Calculated properties

BiAu4Pd3 (#71) | r²SCAN | imaginary part of the interband dielectric function at 0.5 eV: 68 | imaginary part of the interband dielectric function at 0.75 eV: 55 | imaginary part of the interband dielectric function at 1 eV: 34 | imaginary part of the interband dielectric function at 1.25 eV: 27 | imaginary part of the interband dielectric function at 1.5 eV: 23 | imaginary part of the interband dielectric function at 2 eV: 15